Compound	Symmetry	System	Theory	Remark	Energy of substitution [eV]
hafnium ruthenium germanide Hf₃Ru₄Ge	Pmmm	Al_Ge, 1 in 4	DFT (PBEsol)	-	-0.9
La₃CuSiS₇	P6₃	Ga_Si, 1 in 4	DFT (PBEsol)	-	1.2
δ-WN	-	Zn_W, 1 in 18	r2SCAN meta-GGA	-	-1.0
MgC2	P42/mnm	Bi substituting for Mg, 1 in 16	DFT-LDA	doubtful: it includes the strain energy of another functional's geometry	4.7
titanium iridium silicide TiIrSi	P31m	W_Ti, 1 in 9	rev-vdW-DF2	doubtful: it includes the strain energy of another functional's geometry	1.9
scandium cobalt telluride Sc₅Co₂Te	Fmmm	Bi_Sc (4-fold site), 1 in 20	r2SCAN meta-GGA	-	-0.4
chalcopyrite CuAlS2	I-42d	V substituting for Cu, 1 in 10	DFT-LDA	doubtful: it includes the strain energy of another functional's geometry	1.8
barium lanthanum copper selenide BaLaCuSe₃	Pnma	Sr_La, 1 in 8	HSE06 hybrid DFT	doubtful: it includes the strain energy of another functional's geometry	2.3